First-principles data

Calculations on Hg2STe in R-3m (at 3 GPa) with GGA-PBE (remark: doubtful: it includes the strain energy of another functional's geometry) yield a H − H(P4/nmm) of 5.87 meV per atom.